{"compound": "Zr3PN", "space_group": "Cmcm", "method": "r²SCAN", "density of states at the Fermi energy [per eV per atom]": 0.33}
{"compound": "CdSr2AsP", "space_group": "Cmc2_1", "method": "r2SCAN+rVV10", "ratio of bulk modulus to shear modulus": 1.60, "compressional wave velocity [km s⁻¹]": 4.31, "S-wave velocity V_S [km s⁻¹]": 2.52, "average sound speed v_avg [km s⁻¹]": 2.79, "T_D [K]": 275, "lower limit of lattice thermal conductivity [W m-1 K-1]": 0.57}
{"compound": "InRh6Mn5", "space_group": "Immm", "method": "r²SCAN", "indium 5p occupation number per atom": 2.3, "In 5p-band center vs. E_F (occupied states) [eV]": -3.63}
{"compound": "AlNiV", "space_group": "Cmcm", "method": "r²SCAN", "vanadium 3d occupation number per atom": 4.0, "V 3d-band center vs. E_F (occupied states) [eV]": -1.70, "nickel 3d occupation number per atom": 8.9, "Ni 3d-band center vs. E_F (occupied states) [eV]": -2.38, "aluminum 3p occupation number per atom": 2.5, "Al 3p-band center vs. E_F (occupied states) [eV]": -3.86}